DFT results

1. ordered Ga₀.₂₅Al₀.₇₅P (P4̄3m, #215), substitutional tungsten impurity at the gallium site, atomically ordered alloy, each species in equilibrium with its pure elemental phase: HSE06 (remark: a hybrid suits this metal reservoir poorly; not checked against measurements) formation energy with Fermi level in mid gap 3.27 eV, most stable charge with Fermi level in mid gap 1 e, formation energy with Fermi level at valence band top (charge +1) 2.12 eV, formation energy with Fermi level at valence band top (charge 0) 3.67 eV, formation energy with Fermi level at valence band top (charge -1) 5.70 eV
2. orthorhombic perovskite PbZrO₃ (Pbam, #55), substitutional tungsten impurity at the lead site, 4h site, 8 O neighbours, average bond length 2.73 Å, reservoirs at the elemental standard states: rev-vdW-DF2 with HSE06 band edges (remark: not checked against measurements) formation energy with Fermi level in mid gap 0.00 eV, most stable charge with Fermi level in mid gap 4 e
3. tetragonal perovskite BaTiO₃, silver in an interstitial position, atoms exchanged with reservoirs of the pure elements: rev-vdW-DF2 with HSE06 band edges (remark: the perfect host is probably unstable at 0 K; a lower state may be missing; not checked against measurements) formation energy with Fermi level in mid gap 4.79 eV, most stable charge with Fermi level in mid gap 2 e
4. ordered AlSb₀.₇₅As₀.₂₅ (P4̄3m, #215), substitutional nitrogen impurity at the arsenic site, atomically ordered alloy, each species in equilibrium with its pure elemental phase: r2SCAN+rVV10 with HSE06 band edges (remark: not checked against measurements) formation energy with Fermi level in mid gap 0.77 eV, most stable charge with Fermi level in mid gap 0.00 e